crystal & case & method & remark & energy of the transition state less that on the clean surface, both relative to the gas [eV] \\
\hline
conversion of Ru(PF$_3$)* to PF$_3$* and Ru* on the oxygen-covered (9.8 atoms/nm²) (0001) face of ruthenium & in-plane cell area 1.02 nm² & optB88-vdW//rev-vdW-DF2 & the same calculation in rev-vdW-DF2 missed its lab check on clean surfaces' barriers; the barrier may be too high, as the path starts above the reactants' lowest state; the saddle has no imaginary mode on a rigid slab; the clean surface's value is doubtful & 1.67 \\